- FeNi₃ (space group C2/m): DFT (r2SCAN) spontaneous magnetization 1.36 T, spin polarisation P(E_F) -70 % [experiment: FeNi3 (fcc): saturation magnetisation 1.265 T (300 K)]
- C₁₂H₄F₄I₂N₂ (space group P1̄): r2SCAN+rVV10 shifted to the HSE06 gap refractive index at 589 nm in a direction 36° from the a axis 1.57, n (λ = 589 nm, E at 47° to b) 1.88, n(589 nm) at 43° from c 2.19
- AuZn (space group I4₁/amd): DFT (r2SCAN) ρλ figure of merit along the worst transport axis 18.5 ×10⁻¹⁶ Ω m²
- orthorhombic ZnSb (space group Pbca): r2SCAN+rVV10 computed E_g^dir (with SOC) 0.27 eV
- yttrium fluoroselenide (YSeF) (space group P6₃/mmc): DFT (r2SCAN) electron effective mass for density of states calculations 1.6 m0, conduction band effective density of states N_c at 300 K 4.9e+19 cm⁻³, gap to the next-higher conduction band 0.05 eV, effective mass of a hole (m*_h) 0.73 m0, valence band DOS mass 1.3 m0, effective density of states at the valence band edge at 300 K 3.7e+19 cm⁻³
- Bi₂MgTe₄ (space group R3̄m): r2SCAN+rVV10 m* of holes parallel to the (001) plane 0.43 m0, c-axis hole effective mass 0.61 m0
- Sr2MgN2 (space group Ibam): DFT (r2SCAN) principal component of the electric field gradient at the strontium site -12.2 ×10²¹ V/m², Sr-site field-gradient asymmetry parameter 0.38, magnitude of the Sr quadrupole coupling constant 89.6 MHz, highest nuclear quadrupole resonance frequency of strontium 14.8 MHz, principal component of the electric field gradient at the magnesium site 1.21 ×10²¹ V/m², Mg-site field-gradient asymmetry parameter 0.77
- LaIn (space group P4/mmm): DFT (r2SCAN) unscreened free-carrier plasma energy ħω_p 3.59 eV, minimum unscreened plasma energy over polarizations 2.93 eV, first (lowest) plasmon energy 11.58 eV, LSPR quality factor −ε′/ε″ (λ = 633 nm) 0.17, percentage of solar radiation absorbed by an opaque slab 41 %, visible light transmittance of a 10 nm film 21 %
- Zr₂TiAl (space group P4/mmm): DFT (r2SCAN) shear modulus of elasticity 46.8 GPa, elastic modulus (E) 120 GPa, lateral contraction ratio ν 0.29, crystallographic density D_x 5.43 g/cm³, bulk modulus B 92.7 GPa, universal elastic anisotropy (A_U) 2.3
- FrIF₂ (space group R3̄m): DFT (r2SCAN) volume 35 Å3/atom
- Ca₂(BO₃)(OH)·H₂O (space group P1): r2SCAN shifted to the HSE06 gap E_onset (direct absorption, α = 1/μm) 6.76 eV, computed absorption onset energy minus bandgap 0.80 eV, E_onset (direct absorption, α = 10/μm) 7.66 eV, direct-transition absorption coefficient α(589 nm) 0.00 per μm, ideal solar conversion efficiency of a 0.5 micron thick PV cell without phonon-assisted absorption 0.0 %
- Li3AlSiO5 (space group Pna21): DFT (r2SCAN) conduction-band effective mass 0.55 m0
- Ga2Se2S (space group Cc): hybrid DFT (HSE06) computed minimum direct band gap 2.15 eV, computed band gap including spin-orbit coupling 2.14 eV
- C₁₃H₁₂Cl₂FeN₃O₃ (space group P1̄): r2SCAN+rVV10 average volume of nitrogen atoms by Bader partitioning 12.5 Å3, average volume of hydrogen atoms by Bader partitioning 6.0 Å3, average volume of iron atoms by Bader partitioning 8.7 Å3, average volume of carbon atoms by Bader partitioning 9.4 Å3, average volume of oxygen atoms by Bader partitioning 15.5 Å3, average volume of chlorine atoms by Bader partitioning 33.9 Å3
- Sr₂Pt₃AuAl₄ (space group P4̄m2): DFT (r2SCAN) spectral extent of optical hyperbolicity 0.00 eV, absorptive part ε_2 of the interband dielectric function averaged from 800 to 2500 nm 45
- C₁₂H₈AgN₃O₃S (space group P1̄): r2SCAN+rVV10 volume 10 Å3/atom
- K₂Yb₂BiAs (space group P4mm): r2SCAN+rVV10 formation energy -0.9 eV per atom
- CuScOTe (space group P4/nmm): DFT (r2SCAN) energy spacing of the two uppermost valence bands 0.22 eV
- IrPtZn₂ (space group P4/mmm): DFT (r2SCAN) compression modulus 215 GPa
- Cs₃RbAu₂As₂ (space group Pm): r2SCAN+rVV10 shifted to the HSE06 gap refractive index at 589 nm in a direction 29° from the a axis 2.58, n(589 nm) at 48° from c 3.55, RI at 589 nm (along b) 3.74
- HfZr₅Rh₆ (space group C2/m): DFT (r2SCAN) computed energy band gap 0.0 eV
- LaAg₅Te₄ (space group Immm): r2SCAN+rVV10 (remark: elastically unstable) crystallographic density D_x 7.14 g/cm³
- YPd2Al9 (space group I41/amd): DFT (r2SCAN) formation energy -0.4 eV per atom
- LaAg₂Zn₃ (space group P6/mmm): DFT (r2SCAN) shear modulus of elasticity 37.0 GPa, elastic modulus (E) 96.9 GPa, lateral contraction ratio ν 0.31, crystallographic density D_x 7.95 g/cm³, bulk modulus B 84.6 GPa, universal elastic anisotropy (A_U) 0.04
- Rb2GeCl6 (space group Fm-3m): r2SCAN+rVV10 mean Bader effective charge Q_B of Rb 0.88 e, mean Bader effective charge Q_B of Ge 1.93 e, mean Bader effective charge Q_B of Cl -0.61 e
- Ca4Pt3Ag (space group R-3m): DFT (r2SCAN) orbital-resolved DOS at E_F for Ca 3d (eV⁻¹ per Ca atom) 0.15, orbital-resolved DOS at E_F for Pt 5d (eV⁻¹ per Pt atom) 0.090, orbital-resolved DOS at E_F for Ag 4d (eV⁻¹ per Ag atom) 0.015
- Pd₂AgTe (space group Fm3̄m): DFT (r2SCAN) (remark: metallic, and in good metals electrons carry most of the heat) bulk/shear modulus ratio 5.20, longitudinal wave velocity 3.83 km/s, transverse speed of sound 1.50 km/s, v_m 1.70 km/s, Debye temperature 195 K, κ_L,min 0.56 W/(m K)
- La5Zn2In5 (space group C2/m): DFT (r2SCAN) spectral extent of optical hyperbolicity 0.00 eV, absorptive part ε_2 of the interband dielectric function averaged from 800 to 2500 nm 38
- CaAg₂SiSe₄ (space group I222): r2SCAN+rVV10 electron effective mass for density of states calculations 0.24 m0, conduction band effective density of states N_c at 300 K 3e+18 cm⁻³, gap to the next-higher conduction band 1.12 eV, effective mass of a hole (m*_h) 0.33 m0, valence band DOS mass 0.38 m0, effective density of states at the valence band edge at 300 K 5.9e+18 cm⁻³
- francium peroxide (Fr₂O₂) (space group Immm): DFT (r2SCAN) r2SCAN band gap without spin-orbit coupling 1.65 eV
- K₂CuPt₂O₆ (space group C2/m): r2SCAN+U average volume of potassium atoms by Bader partitioning 18.0 Å3, average volume of copper atoms by Bader partitioning 9.6 Å3, average volume of platinum atoms by Bader partitioning 13.4 Å3, average volume of oxygen atoms by Bader partitioning 12.7 Å3
- Nd₅Bi₃ (space group P6₃/mcm): r2SCAN+rVV10 average volume of neodymium atoms by Bader partitioning 26.4 Å3, average volume of bismuth atoms by Bader partitioning 40.2 Å3